strontium monofluoride [P4/mmm] was studied in PBE, where its crystallographic density D$_{x}$ equals 3.85 g/cm3, its energy relative to competing phases equals 1052 meV per atom, its E$_{coh}$ per atom equals 3.28 eV per atom and its D(E$_{F}$) equals 0.71 per eV per atom.

KCaBi [P$\bar{6}$2m] was studied in r2SCAN, where its crystallographic density D$_{x}$ equals 4.25 g/cm3, its energy relative to competing phases equals 99 meV per atom and its E$_{coh}$ per atom equals 2.52 eV per atom.

Within r2SCAN+rVV10, RbCu2As4 [Cmce] is found to have a crystallographic density D$_{x}$ of 5.46 g/cm3, an energy relative to competing phases of 43 meV per atom, an E$_{coh}$ per atom of 3.24 eV per atom and a D(E$_{F}$) of 0.32 per eV per atom.

Within r2SCAN+rVV10, KLi$_{2}$TaS$_{4}$ [Ama2] is found to have a crystallographic density D$_{x}$ of 2.90 g/cm3, an energy relative to competing phases of 66 meV per atom and an E$_{coh}$ per atom of 4.46 eV per atom.

KAg$_{2}$CuO$_{4}$ [P4/mmm] was studied in r2SCAN, where its crystallographic density D$_{x}$ equals 5.11 g/cm3, its energy relative to competing phases equals 58 meV per atom, its E$_{coh}$ per atom equals 3.33 eV per atom and its D(E$_{F}$) equals 0.19 per eV per atom.

dimercury oxide [Cmcm] was studied in PBEsol, where its crystallographic density D$_{x}$ equals 11.80 g/cm3.

K$_{2}$CoI$_{4}$ [I$\bar{4}$2m] was studied in r2SCAN, where its crystallographic density D$_{x}$ equals 2.62 g/cm3, its energy relative to competing phases equals 79 meV per atom and its E$_{coh}$ per atom equals 2.67 eV per atom.

Within r2SCAN+U, ScIn4F7 [F-43m] is found to have a crystallographic density D$_{x}$ of 3.76 g/cm3.